{"formula": "Ca3AlAs3", "sg": "P63/m, #176", "xc": "r²SCAN", "magnetic moment [μB per atom]": 0.0}
{"formula": "Be3SiB2", "sg": "R-3m, #166", "xc": "r²SCAN", "magnetic moment [μB per atom]": 0.0}
{"formula": "Cs3Fe3Os4O16", "sg": "P-43m, #215", "xc": "r2SCAN+U", "magnetic moment [μB per atom]": 0.1}
{"formula": "Mg2MoO4", "sg": "Fd-3m, #227", "xc": "r²SCAN", "magnetic moment [μB per atom]": 0.0}
{"formula": "NiPd4Au6", "sg": "C2/m", "xc": "r²SCAN", "magnetic moment [μB per atom]": 0.0}
{"formula": "Ir2WTe6", "sg": "P-1, #2", "xc": "r2SCAN+rVV10", "magnetic moment [μB per atom]": 0.0}
{"formula": "NbVO4F2", "sg": "P3, #143", "xc": "r2SCAN+rVV10", "magnetic moment [μB per atom]": 0.0}
{"formula": "Mg8CuAs6", "sg": "P31m, #157", "xc": "r²SCAN", "magnetic moment [μB per atom]": 0.0}
{"formula": "PtTiF4", "sg": "Pmma, #51", "xc": "r2SCAN+U", "magnetic moment [μB per atom]": 0.1}
{"formula": "Mn2GaPo", "sg": "P4/nmm", "xc": "r²SCAN", "magnetic moment [μB per atom]": 0.0}
{"formula": "Cs2LiCu3F12", "sg": "R-3m, #166", "xc": "HSE06", "magnetic moment [μB per atom]": 0.0}
{"formula": "SiAs2Se7", "sg": "P63mc, #186", "xc": "r2SCAN+rVV10", "magnetic moment [μB per atom]": 0.0}